- an O vacancy with added F near the interface of amorphous SiO2 on amorphous InGaZnO4, 0.8 Å into the amorphous InGaZnO4 from interface 1: hybrid DFT (HSE06) (remark: one site in one model; a lower structure may be missing; includes a wider rearrangement of the stack; not checked against measurements) E_bind (> 0 if bound) relative to interstitial F 3.8 Å into amorphous SiO2, EF at VBM (a-InGaZnO4) 1.46 eV